Calculated properties

Crystal  Space group  Functional  Shear modulus (VRH average) [GPa]  Hill Young's modulus EH [GPa]  ω_max(Γ) of the simulation cell [cm^-1]  Formation energy referenced to the I4/mmm phases of YCo2Ge2 and LuCo2Ge2 [meV/atom]  Hill-averaged Poisson ratio  Longitudinal wave velocity of the polycrystalline aggregate [km s⁻¹]
orthorhombic YLuCo4Ge4  Cmmm, #65  PET-OMat-S (machine-learned potential)  68.06  173.3  307.5  0.763  0.273  5.103